crystal & symmetry & theory & E_f [eV per atom] \\
\hline
CaCdPH & P6₃mc, No. 186 & r²SCAN & -0.70 \\